DFT results

| compound | space group | system | method | remark | result |
|---|---|---|---|---|---|
| beta-Si3N4 | - | oxygen substitutional on nitrogen (O_N), on the N site with 3 Si neighbours at a mean 1.74 Å, net spin 1 μB at charge -2 and 0 μB at charge -3, in a metastable form at charge -2 | HISS | it has rearranged away from the named sites; one charge is never the lowest (negative U); such barriers missed their lab check, and real ones can be far lower | classical activation energy for electron capture at charge -2, from the CC diagram 0.53 eV; Marcus barrier height for electron trapping at the defect with charge -2 0.50 eV; Marcus barrier for hole capture in charge state -3 2.42 eV |
| monoclinic HfO2 | P21/c | tin substitutional on hafnium (Sn_Hf), net spin 0 μB at charge 0 and 1 μB at charge -1 | hybrid DFT (HSE06) | one charge is never the lowest (negative U); from an extrapolated curve; such barriers missed their lab check, and real ones can be far lower | classical activation energy for electron capture at charge 0, from the CC diagram 0.01 eV; Marcus barrier height for electron trapping at the defect with charge 0 0.02 eV |
| beta-Ga2O3 | - | nickel substitutional on gallium (Ni_Ga), on the Ga site with 6 O neighbours at a mean 2.00 Å, net spin 0 μB at charge +1 and 1 μB at charge 0 | DFT (r2SCAN) | the host also self-traps holes; such barriers missed their lab check, and real ones can be far lower | classical thermal barrier for hole capture from the 1D configuration-coordinate model, starting charge state 0 0.00 eV; Marcus barrier for hole capture in charge state 0 0.00 eV |
| alpha-quartz SiO2 | P3221 | vacancy of Si, net spin 1 μB at charge -1 and 0 μB at charge -2, in a metastable form at charge -1 | hybrid DFT (HSE06) | one charge is never the lowest (negative U); such barriers missed their lab check, and real ones can be far lower | classical activation energy for electron capture at charge -1, from the CC diagram 1.15 eV; Marcus barrier height for electron trapping at the defect with charge -1 1.16 eV; Marcus barrier for hole capture in charge state -2 1.18 eV |
| 4H-SiC | P63mc | boron interstitial defect (B_i), net spin 0 μB at charge +3 and 1 μB at charge +2, in a metastable form at charge +2 | DFT (r2SCAN) | one vibration describes it poorly; such barriers missed their lab check, and real ones can be far lower | classical thermal barrier for hole capture from the 1D configuration-coordinate model, starting charge state +2 0.00 eV |
| InGaZnO4 | P2/m | zinc antisite on the gallium site (Zn_Ga), with its cations ordered, net spin 2 μB at charge +1 and 1 μB at charge 0, in a metastable form at charge +1 | hybrid DFT (HSE06) | from an extrapolated curve; such barriers missed their lab check, and real ones can be far lower | classical activation energy for electron capture at charge +1, from the CC diagram 1.57 eV; Marcus barrier height for electron trapping at the defect with charge +1 1.68 eV; classical thermal barrier for hole capture from the 1D configuration-coordinate model, starting charge state 0 0.15 eV; Marcus barrier for hole capture in charge state 0 0.17 eV |
| Si-I | - | pair made of zinc at a substitutional site and a lattice vacancy (Zn_Si–V_Si), net spin 0 μB at charge 0 and 1 μB at charge -1 | DFT (r2SCAN) | it has rearranged away from the named sites; the carrier changes its orbital on the way; from an extrapolated curve; such barriers missed their lab check, and real ones can be far lower | classical activation energy for electron capture at charge 0, from the CC diagram 0.74 eV |
| alpha-GaN | - | tungsten interstitial defect (W_i), net spin 1 μB at charge +1 and 0 μB at charge 0 | hybrid DFT (HSE06) | the same atoms are lower as another defect; such barriers missed their lab check, and real ones can be far lower | classical activation energy for electron capture at charge +1, from the CC diagram 0.00 eV; Marcus barrier height for electron trapping at the defect with charge +1 0.00 eV; Marcus barrier for hole capture in charge state 0 2.31 eV |
| zinc-blende InP | F-43m | vacancy of P, net spin 1 μB at charge 0 and 0 μB at charge -1 | DD-r²SCAN | one charge is never the lowest (negative U); from an extrapolated curve; such barriers missed their lab check, and real ones can be far lower | classical thermal barrier for hole capture from the 1D configuration-coordinate model, starting charge state -1 0.44 eV |
| cubic In2O3 | - | vanadium substitutional on indium, on the In site with 6 O neighbours at a mean 2.19 Å, net spin 1 μB at charge +1 and 2 μB at charge 0 | DFT (r2SCAN) | one charge would lose its carrier to a band; the host also self-traps holes; from an extrapolated curve; such barriers missed their lab check, and real ones can be far lower | classical thermal barrier for hole capture from the 1D configuration-coordinate model, starting charge state 0 0.35 eV; Marcus barrier for hole capture in charge state 0 0.39 eV |
| zinc-blende SiGe | F-43m | interstitial Ge, an ordered alloy, net spin 0 μB at charge +2 and 1 μB at charge +1 | HISS | one charge is never the lowest (negative U); from an extrapolated curve; such barriers missed their lab check, and real ones can be far lower | classical activation energy for electron capture at charge +2, from the CC diagram 0.23 eV |
| zinc-blende GaAs | F-43m | iridium interstitial defect (Ir_i), net spin 1 μB at charge 0 and 0 μB at charge -1 | DFT (r2SCAN) | such barriers missed their lab check, and real ones can be far lower | classical activation energy for electron capture at charge 0, from the CC diagram 0.03 eV; Marcus barrier height for electron trapping at the defect with charge 0 0.01 eV |
| monoclinic ZrO2 | - | aluminum substitutional on zirconium (Al_Zr), net spin 1 μB at charge 0 and 0 μB at charge -1 | HISS | the same atoms are lower as another defect; the carrier changes its orbital on the way; such barriers missed their lab check, and real ones can be far lower | classical activation energy for electron capture at charge 0, from the CC diagram 2.17 eV; Marcus barrier height for electron trapping at the defect with charge 0 1.44 eV |